At the r2SCAN level, Y2CuAuGe2 (P3m1, #156) shows an electric field gradient Vzz at Cu of 2.64 ×10²¹ V/m², a ηQ(Cu) of 0.00, a magnitude of the Cu quadrupole coupling constant of 14.1 MHz and a highest-frequency Cu NQR line of 7.03 MHz.
According to r2SCAN+rVV10, RbCuScBr6 (P1, #1) has a magnetization M of 0.00 μ_B/atom.
According to HSE06, K2B2Se3O10 (Pnma, #62) has a theoretical direct band gap of 5.65 eV and a theoretical band gap including spin-orbit coupling of 5.64 eV.
At the r2SCAN level, Ti2CoNi9 (P4/mmm, #123) shows a plasma frequency of 2.55 eV, a root-mean-square Fermi velocity of 1.81 ×10⁵ m/s, a product of resistivity and mean free path of 18.9 ×10⁻¹⁶ Ω m², a lowest plasma frequency ωp of 2.10 eV, a plasma frequency along the direction where it is highest of 2.74 eV and a ρλ product along the best axis of 15.5 ×10⁻¹⁶ Ω m².